{"compound": "tetragonal Au4HfMg3", "space_group": "No. 123", "system": "(110) facet, slab thickness = 4.6 Å", "method": "r²SCAN+SOC", "workfunction [eV]": 4.0}
{"compound": "orthorhombic ordered Hf0.5Zr2.5CP", "space_group": "No. 38", "method": "r2SCAN meta-GGA", "volume per atom [Å^3/atom]": 17}
{"compound": "In6GaNAs6", "space_group": "Cm", "system": "neutral In-on-As antisite (site 3 of 6), 42-atom cell", "method": "r²SCAN+D4", "remark": "doubtful", "total spin magnetic moment of the cell [Bohr magnetons]": 0.444, "maximum local spin moment [Bohr magnetons]": 0.058}
{"compound": "CdHg3Se4", "space_group": "Pmn21", "system": "I substituting for Se (site 1 of 3), 1 in 16", "method": "rSCAN", "remark": "doubtful: it includes the strain energy of another functional's geometry", "substitutional energy [eV]": 0.3}
{"compound": "tetragonal B2Mo2Ta", "space_group": "No. 127", "system": "(100) facet, slab thickness = 6.1 Å", "method": "DFT (PBEsol)", "γ_surf [J m-2]": 3.3}
{"compound": "RhSb", "space_group": "Pnma", "method": "HSEsol", "calculated E_g [eV]": 0.0}
{"compound": "rhombohedral BeCdS4Zn2", "space_group": "No. 160", "system": "P replacing S (P_S) (next to 1 Be and 3 Zn), on 1 of 16 sublattice sites", "method": "r2SCAN meta-GGA", "substitutional energy [eV]": 2.7}
{"compound": "C15 NbCo2", "space_group": "Fd-3m", "system": "V substituting for Co, 1 in 16", "method": "DFT (PBEsol)", "remark": "doubtful: two programs disagree under PBEsol", "reflectance at 589 nm [%]": 55.72, "optical constant k at λ = 589 nm": 3.344, "optical constant k at λ = 193 nm": 2.366}
{"compound": "InAlGa2As2Sb2", "space_group": "Cm", "method": "DFT (PBEsol)", "K_0 [GPa]": 56}
{"compound": "rhombohedral H4La2Te", "space_group": "No. 166", "system": "P replacing Te (P_Te), doped with 14.3% phosphorus", "method": "mBJ", "total spin magnetic moment of the cell [Bohr magnetons]": 1, "maximum local spin moment [Bohr magnetons]": 0.335}
{"compound": "orthorhombic ordered Ta0.5Nb0.5WCo6", "space_group": "No. 42", "method": "MACE-MPA-0 (machine-learned potential)", "volume per atom [Å^3/atom]": 12}
{"compound": "tetragonal Al4Ir2NiPt", "space_group": "No. 99", "system": "(110) facet, slab thickness = 8.3 Å", "method": "HSE06 hybrid DFT", "workfunction [eV]": 5.0}
{"compound": "trigonal Co2Sc3Zn3", "space_group": "No. 157", "system": "Al replacing Zn (Al_Zn), on 1 of 9 sublattice sites", "method": "r2SCAN meta-GGA", "density of states within about 0.4 eV of the Fermi energy [states/eV per atom]": 0.784}
{"compound": "monoclinic PtS5Sn3Te3", "space_group": "No. 8", "system": "neutral O at an interstitial site (O_i), 24 atoms per supercell", "method": "DFT (PBEsol)", "density of states within about 0.4 eV of the Fermi energy [states/eV per atom]": 0.231}
{"compound": "MgZrNi2Bi2", "space_group": "Fdd2", "system": "Nb substituting for Zr, 1 in 4", "method": "r2SCAN meta-GGA", "substitutional energy [eV]": 1.8}
{"compound": "rhombohedral Co3RhY2", "space_group": "No. 166", "method": "SOGGA11", "remark": "not the ground state; doubtful", "volume per atom [Å^3/atom]": 17}
{"compound": "YScPd", "space_group": "P31m", "system": "In substituting for Sc, 1 in 9", "method": "MACE-MPA-0 (machine-learned potential)", "substitutional energy [eV]": -0.7}
{"compound": "monoclinic LaPSb5Y5", "space_group": "No. 8", "method": "DFT (PBEsol)", "volume per atom [Å^3/atom]": 28}
{"compound": "tetragonal Hf2Si2Ta", "space_group": "No. 127", "system": "(100) facet, slab thickness = 10.2 Å", "method": "HSE06 hybrid DFT", "remark": "doubtful: it includes the strain energy of another functional's geometry", "γ_surf [J m-2]": 2.9}
{"compound": "monoclinic CuS2Se3Y6", "space_group": "No. 12", "method": "HISS", "density of states within about 0.4 eV of the Fermi energy [states/eV per atom]": 0.291}
{"compound": "orthorhombic AsRu5Ta2", "space_group": "No. 55", "method": "PET-MAD-S 1.6 (machine-learned potential)", "VRH shear modulus G [GPa]": 114.0, "VRH-averaged elastic modulus E [GPa]": 292.9, "Voigt-Reuss-Hill Poisson ratio ν_VRH": 0.284, "v_L (polycrystal) [km/s]": 5.318, "polycrystalline transverse sound velocity [km/s]": 2.918, "Debye temperature Θ_D from the average sound velocity [K]": 396.2}
{"compound": "trigonal Ba3O9ScTi2", "space_group": "No. 164", "method": "SevenNet-0 (machine-learned potential)", "VRH shear modulus G [GPa]": 76.27, "VRH-averaged elastic modulus E [GPa]": 193.2, "elastic tensor component C11 [GPa]": 248.7, "elastic tensor component C12 [GPa]": 89.87, "elastic tensor component C13 [GPa]": 80.70, "elastic tensor component C33 [GPa]": 242.6}
{"compound": "tetragonal Ba2Zn", "space_group": "No. 139", "system": "Mg replacing Zn (Mg_Zn), on 1 of 9 sublattice sites", "method": "DFT (PBEsol)", "density of states within about 0.4 eV of the Fermi energy [states/eV per atom]": 1.005}
{"compound": "rhombohedral ordered TiPtGe0.75Si0.25", "space_group": "No. 160", "method": "HSE06 hybrid DFT", "calculated largest gap near E_F [eV]": 1.652, "calculated energy of the lowest unoccupied state relative to the highest occupied state [eV]": 1.652}